First-principles data

## monolayer BiOI/Ir(111) interface
r²SCAN+rVV10 with HSE06 band edges results
remark: this method failed a lab check: a barrier's change between two contacts, against spectra
electron Schottky barrier: -0.277 eV
hole Schottky barrier: 2.33 eV

## cubic LaPd3(110) on a rhombohedral LaSb5O12(10-14) substrate
r²SCAN+rVV10 with HSE06 band edges results
remark: this method failed a lab check: a barrier's change between two metals on one substrate
electron Schottky barrier: 1.75 eV
hole Schottky barrier: 2.95 eV

## Zn(0001)/corundum-structured Al2O3(0001)
r²SCAN+rVV10 with HSE06 band edges results
electron Schottky barrier: 5.14 eV

## Mo/CdTe(001)
r²SCAN with HSE06 band edges results
remark: this method failed a lab check: a barrier's change between two contacts on one III–V crystal; this method failed a lab check: a barrier's change between two nitrides or other such compounds on Si or Ge
electron Schottky barrier: 0.551 eV
hole Schottky barrier: 0.692 eV
experiment: Mo on CdTe: Schottky barrier for holes = 0.51 eV (film, back contact of CdTe solar cell, highest value found, J-V-T)

## hexagonal NbN(10-10) on a monoclinic MgWO4(11-1) substrate
r²SCAN+rVV10 with HSE06 band edges results
remark: this method failed a lab check: a barrier's change between two metals on one substrate
electron Schottky barrier: 1.68 eV
hole Schottky barrier: 3.13 eV

## PtSi on CdTe(110)
r²SCAN with HSE06 band edges results
remark: this method failed a lab check: a barrier's change between two contacts on one III–V crystal; this method failed a lab check: a barrier's change between two nitrides or other such compounds on Si or Ge
electron Schottky barrier: 0.204 eV
hole Schottky barrier: 1.04 eV

## monolayer MoSSe (Se side down)/Cu(110) interface
r²SCAN+rVV10 with HSE06 band edges results
remark: this method failed a lab check: a barrier's change between two contacts, against spectra
electron Schottky barrier: 0.701 eV
hole Schottky barrier: 1.25 eV

## Bi(0001)/rutile-structured TiO2(101)
r²SCAN+rVV10 with HSE06 band edges results
electron Schottky barrier: 0.476 eV

## hexagonal Cd(10-10) on a hexagonal CaTa4O11(11-20) substrate, lattice match 3
r²SCAN+rVV10 with HSE06 band edges results
remark: this method failed a lab check: a barrier's change between two metals on one substrate
electron Schottky barrier: 1.11 eV
hole Schottky barrier: 3.84 eV

## monolayer HfSe2/Cd(0001) interface
r²SCAN+rVV10 with HSE06 band edges results
remark: this method failed a lab check: a barrier's change between two contacts, against spectra
electron Schottky barrier: 0.199 eV
hole Schottky barrier: 0.938 eV

## tetragonal IrO2(100) on a cubic AlAs(110) substrate
r²SCAN+rVV10 with HSE06 band edges results
remark: this method failed a lab check: a barrier's change between two metals on one substrate
electron Schottky barrier: 1.38 eV
hole Schottky barrier: 0.597 eV

## Zn(0001)/tetragonal zirconia-structured HfO2(001)
r²SCAN+rVV10 with HSE06 band edges results
electron Schottky barrier: 1.28 eV